Mo (110) on BaBiO3 (111)
functional: r²SCAN+rVV10
minimum atom–atom distance between film and substrate: 2.05 Å
interface dipole barrier: 0.597 eV

WB (001) on Bi2Al4O9 (010)
functional: r²SCAN+rVV10
minimum atom–atom distance between film and substrate: 1.91 Å
interface dipole barrier: 0.805 eV

I4/mcm Mo5Si3(110) on Fm-3m Ar(100)
functional: r²SCAN+rVV10
minimum atom–atom distance between film and substrate: 2.97 Å
interface dipole barrier: 1.01 eV

R-3m MoB2(01-12) on I41/a HfGeO4(112)
functional: r²SCAN+rVV10
minimum atom–atom distance between film and substrate: 1.45 Å
interface dipole barrier: -0.460 eV

TaN (10-11) (P-62m) on Cd2GeAs4 (001)
functional: r²SCAN+rVV10
minimum atom–atom distance between film and substrate: 2.26 Å
interface dipole barrier: -0.501 eV

Zr5Ge3 (0001) on GaGeTe (0001)
functional: r²SCAN+rVV10
minimum atom–atom distance between film and substrate: 2.79 Å
interface dipole barrier: -1.64 eV

MoP (0001) on InPO4 (112), fit 2
functional: r²SCAN+rVV10
minimum atom–atom distance between film and substrate: 2.09 Å
interface dipole barrier: -1.69 eV

CoGa (110) on NbFeSb (110), fit 2
functional: r²SCAN+rVV10
minimum atom–atom distance between film and substrate: 2.49 Å
interface dipole barrier: 1.06 eV

Fm-3m Al(111) on I-42d MgSiAs2(100), fit 4
functional: r²SCAN+rVV10
minimum atom–atom distance between film and substrate: 2.46 Å
interface dipole barrier: -0.376 eV

HfRu (110) on HfS2 (0001)
functional: r²SCAN+rVV10
minimum atom–atom distance between film and substrate: 2.36 Å
interface dipole barrier: -0.632 eV

Au (110) on GeS (001), fit 3
functional: r²SCAN+rVV10
minimum atom–atom distance between film and substrate: 2.46 Å
interface dipole barrier: 0.259 eV

Cmcm NiB(010) on Fm-3m SrSe(100)
functional: r²SCAN+rVV10
minimum atom–atom distance between film and substrate: 2.64 Å
interface dipole barrier: 1.74 eV

Fm-3m Ir(100) on Fd-3m Si(100)
functional: r²SCAN+rVV10
minimum atom–atom distance between film and substrate: 2.34 Å
interface dipole barrier: 0.752 eV

Hf3AlN (010) on RbBr (100)
functional: r²SCAN+rVV10
minimum atom–atom distance between film and substrate: 2.94 Å
interface dipole barrier: 2.46 eV

NdPt2 (110) on trigonal GeO2 (10-10), fit 2
functional: r²SCAN+rVV10
minimum atom–atom distance between film and substrate: 2.10 Å

Pd3Sn (110) on Cu3NbS4 (110), fit 2
functional: r²SCAN+rVV10
minimum atom–atom distance between film and substrate: 2.32 Å
interface dipole barrier: -1.04 eV